{"formula": "Hf₅TaC₆", "sg": "C2/m", "case": "neutral point defect V_C, Wyckoff 8j, x = 0.25, y = 0.34, z = 0.75, carbon-rich growth", "xc": "r2SCAN", "defect formation enthalpy ΔHf [eV]": 1.41}
{"formula": "YBO₃", "sg": "Cmcm", "case": "neutral point defect V_B, Wyckoff 4c, x = 0, y = 0.42, z = 0.25, boron-rich", "xc": "r2SCAN", "defect formation enthalpy ΔHf [eV]": 9.77}
{"formula": "Zn₂Ge₃O₈", "sg": "C2/m", "case": "neutral point defect V_Zn, Zn-rich conditions", "xc": "r2SCAN", "defect formation enthalpy ΔHf [eV]": 6.70}
{"formula": "cubic perovskite SrNbO₃", "case": "neutral point defect V_Sr, Sr-rich conditions", "xc": "r2SCAN", "defect formation enthalpy ΔHf [eV]": 1.97}
{"formula": "La₃MgBi₅", "sg": "P6₃/mcm", "case": "neutral point defect V_La, La-rich conditions", "xc": "r²SCAN+rVV10", "defect formation enthalpy ΔHf [eV]": 4.04}
{"formula": "V5Ge3", "sg": "P63/mcm", "case": "neutral Ge vacancy, Ge-rich", "xc": "r2SCAN", "defect formation enthalpy ΔHf [eV]": 3.27}
{"formula": "Sr11Mg2Si10", "sg": "C2/m", "case": "neutral Sr vacancy, site 2a at 0 0 0, Sr-rich", "xc": "r2SCAN", "defect formation enthalpy ΔHf [eV]": 1.42}
{"formula": "Y₃ZnN", "sg": "Pnma", "case": "neutral point defect V_Zn, Zn-rich conditions", "xc": "r2SCAN", "defect formation enthalpy ΔHf [eV]": 2.59}